DFT results

Q: What does r2SCAN meta-GGA give for BaF₃ (barium fluoride) (space group R-3m, No. 166)?
A: The nearest-neighbour spacing d(F–F) is 2.22 Å and the shortest Ba–F bond length is 2.67 Å.

Task: estimate the r2SCAN meta-GGA result for Ac₂PtN₂ (actinium platinum nitride) (space group I4/mmm, No. 139).
Answer: energy above hull (E_hull) 0.0 meV per atom, atomisation energy per atom 5.74 eV/atom, crystal density 11.44 g/cm3 and SOC-corrected formation energy -1.263 eV/atom

Q: What does r2SCAN meta-GGA give for intermetallic Sc₂MgNb (space group P4/mmm, No. 123)?
A: The average Bader volume of Sc is 15.1 Å^3, the average Bader volume of Mg is 26.6 Å^3 and the average Bader volume of Nb is 31.2 Å^3.

Q: What does r2SCAN meta-GGA give for intermetallic Ti₂PtCu (space group P2₁/m, No. 11)?
A: The mean atomic volume is 14.8 Å³/atom.